Simulation summary

formula & symmetry & case & functional & remark & result \\
\hline
nickel bismuth telluride (Ni₃Bi₂Te₂) & - & (001) thin film, roughly 12 angstroms thick, using the ordered phase's crystallographic axes, outermost bismuth atoms replaced by phosphorus & HISS & - & density of states within about 0.2 eV of the Fermi level 0.410 states/eV per atom \\
orthorhombic Al₂GeO₅(001) surface & Cmcm, #63 & 9.4 Å thick film & WC & doubtful: it includes the strain energy of another functional's geometry & surface energy 1.7 J/m² \\
orthorhombic Sr₂SiS₄ & Ama2, #40 & neutral V_S (5-fold site), supercell size: 28 atoms, reference: pure elements & PET-MAD-S 1.6 (machine-learned potential) & - & formation energy 3.7 eV \\
Ni2HfSi & Pmma & - & vdW-DF-cx & doubtful: it includes the strain energy of another functional's geometry & formation energy -0.6 eV per atom \\
tetragonal ordered Si₀.₅Ge₀.₁Sn₀.₄ & I-4m2, #119 & Al_Si (site 3 of 3), 1/15 substitution & PET-MAD-S 1.6 (machine-learned potential) & - & substitution energy 0.0 eV \\
tetragonal Rh-Cu compound RhCu₅(101) surface & P4/mmm, #123 & 10.0 Å thick film & DFT-PBEsol & - & surface energy 2.0 J/m² \\
Sc4TeS & Imma & - & DFT (LDA) & doubtful: it includes the strain energy of another functional's geometry & energy of mixing from Sc2S and Sc2Te in the P4/nmm structure 108.8 meV/atom \\
RhCoPt2 & R-3m & - & DFT-PBEsol & - & density of states within about 0.2 eV of the Fermi level 1.406 states/eV per atom; mean Fermi velocity 3.402 10⁵ m/s; spin polarisation near the Fermi level -7.75 %; largest spin moment on one atom 1.890 μB \\
MoCoSi & F-43m & (110) surface, 5.8 Å film & DFT (LDA) & doubtful: it includes the strain energy of another functional's geometry & surface energy 2.5 J/m² \\
orthorhombic Pt-Cu-Ga compound Pt₅Cu₂Ga(100) surface & Pbam, #55 & 5.4 Å thick film & HISS & doubtful: it includes the strain energy of another functional's geometry & surface energy 2.0 J/m² \\
Mg2La2Sb2N & I4/mmm & - & DFT-PBEsol & without LO-TO splitting & highest zone-center phonon frequency 399 cm⁻¹ \\
tetragonal titanium molybdenum nitride (Ti₄MoN₄) & I4/m, #87 & - & vdW-DF-cx & doubtful: it includes the strain energy of another functional's geometry & formation energy -1.9 eV per atom \\